First-principles data

At the HISS level, an O vacancy near the interface of amorphous HfO2 on amorphous InGa3Zn2O8 (3.0 Å into the amorphous HfO2 from interface 2, at a site bonded to 3 Hf) (remark: one site in one model; not converged with the cell's size; a lower structure may be missing; the same calculation in HSE06 missed its lab check) shows an effective Hubbard correlation energy U of the defect at charge +1 of -0.33 eV. At the DFT (r2SCAN) level, monoclinic (P21/c) ZrO2 with Sc on 6.25% of the cation sites and Nb on 6.25% of the cation sites (stress-free, one quasi-random Zr28Sc2Nb2O64 cell) (remark: not checked against measurements) shows a smallest of the three pseudocubic lattice parameters of 5.136 Å, an intermediate axis length of the pseudocubic unit cell of 5.209 Å and a maximum pseudocubic lattice parameter of 5.317 Å. At the HSE06-D3(BJ) on r2SCAN+rVV10 geometries level, one O2 molecule on free-standing pristine hexagonal bilayer SiO2 (at the transition state for passing through) shows a total magnetic moment μ_tot (spin contribution) of 2 μB and a theoretical gap between the highest occupied and lowest unoccupied states at Γ for a sheet supercell of 84 atoms of 4.78 eV. At the DFT (r2SCAN) level, silver substituting for titanium in titanium disilicide in Fddd (axes labelled so that c > b > a) shows a defect relaxation volume (192-site supercell) of 4.4 Å3, a d_min(defect–Si) of 2.63 Å and a net atomic charge of the Ag defect atom from Bader analysis of -0.28 e.